Simulation summary

orthorhombic SrCa2Ir [Cmcm] | r2SCAN+SOC | density of states within about 0.2 eV of the Fermi energy: 0.561 states/eV per atom
orthorhombic InAlAsSb [Pmmn] | LDA | density of states within about 0.2 eV of the Fermi energy: 0.388 states/eV per atom
(110) monoclinic Sr3Mg2Al4 surface [C2/m], 8.8 Å thick film | GGA-PBEsol | density of states within about 0.2 eV of the Fermi energy: 0.592 states/eV per atom
hexagonal TiTe2 [P63mc], sheet, number of layers: 4 | HSE06+D3(BJ) | density of states within about 0.2 eV of the Fermi energy: 0.311 states/eV per atom
(11-20) rhombohedral Co4Pt2Cu surface [R-3m], 5.2 Å thick film | r²SCAN | density of states within about 0.2 eV of the Fermi energy: 0.723 states/eV per atom | spin polarisation in the vicinity of the Fermi level: -55.49 % | largest local spin magnetic moment μ_spin: 2.079 μB
AuCu2NiSn2 [C2/m], (100) surface, 13.0 Å film | r2SCAN+rVV10 | density of states within about 0.2 eV of the Fermi energy: 0.394 states/eV per atom
(10-11) rhombohedral Y4Pd2Ag surface [R-3m], 8.4 Å thick film | BLYP | density of states within about 0.2 eV of the Fermi energy: 0.969 states/eV per atom
(110) tetragonal Ti2TaGe surface [P4/mmm], 9.4 Å thick film | r²SCAN | density of states within about 0.2 eV of the Fermi energy: 0.909 states/eV per atom
(100) tetragonal YCuBC surface [P4/nmm], 5.3 Å thick film | GGA-PBEsol | density of states within about 0.2 eV of the Fermi energy: 0.269 states/eV per atom
tetragonal NiAu2In [I4/mmm] | HSE06 | density of states within about 0.2 eV of the Fermi energy: 0.336 states/eV per atom | Fermi velocity averaged over the Fermi surface: 11.22 10⁵ m/s
monoclinic Hf3Se4 [C2/m] | r²SCAN | density of states within about 0.2 eV of the Fermi energy: 0.452 states/eV per atom
(110) tetragonal Ti3Cu2Ga surface [P4/mmm], 5.9 Å thick film | r²SCAN | density of states within about 0.2 eV of the Fermi energy: 1.160 states/eV per atom
(10-10) trigonal Sc2Pd3Al surface [P-3m1], 3.9 Å thick film | HSE06 | density of states within about 0.2 eV of the Fermi energy: 0.545 states/eV per atom
(110) monoclinic Ba8ZnGa2 surface [C2/m], 11.0 Å thick film | HSE06 | density of states within about 0.2 eV of the Fermi energy: 0.845 states/eV per atom
(110) tetragonal PtGaAl4 surface [I41/amd], 10.5 Å thick film | HSE06 | density of states within about 0.2 eV of the Fermi energy: 0.298 states/eV per atom
(10-10) D019 WIr3 surface, 19.0 Å thick film | r2SCAN+D3(BJ)-ATM (remark: doubtful) | density of states within about 0.2 eV of the Fermi energy: 0.620 states/eV per atom
(100) orthorhombic Y2IrNiAl surface [Imm2], 8.3 Å thick film | LDA | density of states within about 0.2 eV of the Fermi energy: 0.856 states/eV per atom
tetragonal MgZr2As2 [P4/mbm] | HSE03 | density of states within about 0.2 eV of the Fermi energy: 0.256 states/eV per atom
Zr2ZnC [Cmcm], (001) surface, 9.1 Å film | r²SCAN | density of states within about 0.2 eV of the Fermi energy: 0.585 states/eV per atom
PdPtGe [I-4m2], (100) surface, 4.0 Å film | rVV10 (remark: doubtful) | density of states within about 0.2 eV of the Fermi energy: 0.480 states/eV per atom
L21 TmAg2In | MS1 | density of states within about 0.2 eV of the Fermi energy: 2.319 states/eV per atom | Fermi velocity averaged over the Fermi surface: 1.550 10⁵ m/s | spin polarisation in the vicinity of the Fermi level: -82.62 % | largest local spin magnetic moment μ_spin: 1.568 μB
(11-20) rhombohedral YHfN2 surface [R-3m], 4.9 Å thick film | r²SCAN | density of states within about 0.2 eV of the Fermi energy: 0.518 states/eV per atom
(010) orthorhombic LaAuZn2Si surface [Imm2], 12.7 Å thick film | r2SCAN+SOC | density of states within about 0.2 eV of the Fermi energy: 0.405 states/eV per atom
(010) monoclinic Ca2RhGeSn surface [C2/m], 6.6 Å thick film | HSE06 | density of states within about 0.2 eV of the Fermi energy: 0.467 states/eV per atom
hexagonal La2CuZnSi2 [P-6m2] | GGA-PBEsol | density of states within about 0.2 eV of the Fermi energy: 0.889 states/eV per atom | modulus of rigidity (Hill average): 46.09 GPa | Young's modulus E in the Hill approximation: 117.0 GPa | C11: 161.1 GPa | C12: 50.49 GPa | C13: 61.23 GPa
La8Al2Ge [C2/m], (001) surface, 6.7 Å film | r²SCAN | density of states within about 0.2 eV of the Fermi energy: 1.085 states/eV per atom
CrZrCN [R3m], (11-20) surface, 4.7 Å film | GGA-PBEsol (remark: not the ground state) | density of states within about 0.2 eV of the Fermi energy: 0.482 states/eV per atom | spin polarisation in the vicinity of the Fermi level: 9.44 % | largest local spin magnetic moment μ_spin: 1.672 μB
(11-20) hexagonal Co2PdNi surface [P-6m2], 3.8 Å thick film | GGA-PBEsol | density of states within about 0.2 eV of the Fermi energy: 1.310 states/eV per atom | spin polarisation in the vicinity of the Fermi level: -71.92 % | largest local spin magnetic moment μ_spin: 1.994 μB
(100) tetragonal NiHfAs2 surface [P4/nmm], 5.7 Å thick film | r2SCAN+rVV10 | density of states within about 0.2 eV of the Fermi energy: 0.608 states/eV per atom
monoclinic Hf2VS4Se2 [C2/m] | r2SCAN+rVV10 | density of states within about 0.2 eV of the Fermi energy: 0.218 states/eV per atom | spin polarisation in the vicinity of the Fermi level: 73.88 % | largest local spin magnetic moment μ_spin: 1.178 μB
(10-10) hexagonal Y2RuIn3 surface [P63/mmc], 15.0 Å thick film | GGA-PBEsol | density of states within about 0.2 eV of the Fermi energy: 0.731 states/eV per atom
(010) monoclinic Sc3Ta2NbC6 surface [C2/m], 14.3 Å thick film | HSE06 | density of states within about 0.2 eV of the Fermi energy: 0.166 states/eV per atom